Crystal  Space group  System  Functional  Remark  Result
MoW5  Cmmm  at 3 GPa  DFT (PBE)  -  near-Fermi-level density of states (DOS, window half-width ≈ 0.2 eV) 0.494 states/eV per atom
Ge1 Si1 Sn1  #12  +0.5% biaxial strain in the (001) plane  PBEsol+SOC  -  near-Fermi-level density of states (DOS, window half-width ≈ 0.2 eV) 0.087 states/eV per atom
Pd3 Sn1  #187  +1.2% biaxial strain in the (0001) plane  DFT-LDA  doubtful  near-Fermi-level density of states (DOS, window half-width ≈ 0.2 eV) 0.699 states/eV per atom
Os3 Si1  #225  -  DFT (PBE)  -  near-Fermi-level density of states (DOS, window half-width ≈ 0.2 eV) 1.407 states/eV per atom; mean Fermi velocity ⟨v_F⟩ 2.719 10⁵ m/s
Ge1 In2 S2 Te2  #119  on the lattice of GeAs2S2Te2  vdW-DF-cx  -  near-Fermi-level density of states (DOS, window half-width ≈ 0.2 eV) 0.293 states/eV per atom
Ni3Ag3Sn2  R3m  at 20 GPa  r2SCAN meta-GGA  -  near-Fermi-level density of states (DOS, window half-width ≈ 0.2 eV) 0.405 states/eV per atom
Gd1 Ni5  #191  -  LDA+U  -  near-Fermi-level density of states (DOS, window half-width ≈ 0.2 eV) 1.131 states/eV per atom; spin polarization ratio near the Fermi energy 15.87 %; max. atomic spin moment m_s 6.936 μ_B
Ni2 Pt1 Ru1 Si4  #6  +3% uniaxial strain along [100]  DFT (PBEsol)  -  near-Fermi-level density of states (DOS, window half-width ≈ 0.2 eV) 0.296 states/eV per atom
TiTe2  -  sheet  DFT (PBEsol)  -  near-Fermi-level density of states (DOS, window half-width ≈ 0.2 eV) 0.493 states/eV per atom; average in-plane Young's modulus of the sheet 42.11 N/m
ThPd2Si2  I4/mmm  +2.4% biaxial strain in the (001) plane  LAK  -  near-Fermi-level density of states (DOS, window half-width ≈ 0.2 eV) 0.403 states/eV per atom
Mo5 W1  #10  -  DFT (PBE)  -  near-Fermi-level density of states (DOS, window half-width ≈ 0.2 eV) 0.552 states/eV per atom
Pt1 Rh1  #166  +0.8% biaxial strain in the (0001) plane  r2SCAN meta-GGA  -  near-Fermi-level density of states (DOS, window half-width ≈ 0.2 eV) 1.632 states/eV per atom; mean Fermi velocity ⟨v_F⟩ 4.378 10⁵ m/s; strain energy per atom 2.356 meV atom⁻¹; average in-plane stress (tensile positive) 3.513 GPa
C2 Li1 Mn1 O6  #155  -  DFT (PBE)  -  near-Fermi-level density of states (DOS, window half-width ≈ 0.2 eV) 0.481 states/eV per atom; spin polarization ratio near the Fermi energy 100 %; max. atomic spin moment m_s 3.849 μ_B
Au1 Co4 In3  #187  at 5 GPa  DFT (PBE)  -  near-Fermi-level density of states (DOS, window half-width ≈ 0.2 eV) 0.965 states/eV per atom; spin polarization ratio near the Fermi energy -62.50 %; max. atomic spin moment m_s 1.856 μ_B
PtPdSi  F-43m  +1.5% uniaxial strain along [001]  DFT-LDA  -  near-Fermi-level density of states (DOS, window half-width ≈ 0.2 eV) 0.397 states/eV per atom; mean Fermi velocity ⟨v_F⟩ 7.076 10⁵ m/s; strain energy per atom -1.889 meV atom⁻¹; uniaxial stress (tension positive) -1.556 GPa
A7 Sb  -  -2% biaxial strain in the (0001) plane  r2SCAN+D3(BJ)  doubtful  near-Fermi-level density of states (DOS, window half-width ≈ 0.2 eV) 0.148 states/eV per atom